Calculated properties

Task: estimate the B3LYP-D4/C-PCM with 12 explicit outer waters result for [RuO(O2)(OH)2(H2O)] in water (trigonal bipyramidal, triplet, ligand bound by 1 O; ligand, in any protonation state: peroxide) (remark: a ligand is largely a radical, so the oxidation state is only formal).
Answer: avg. d(Ru–O_ligand) 2.037 Å, d_avg(Ru=O) 1.692 Å, mean bond length ⟨Ru–OH⟩ 1.868 Å, average Ru–OH₂ bond length 2.114 Å, number of hydrogen bonds donated to outer-sphere water molecules 4 and number of H-bonds accepted by the solute from the outer waters 2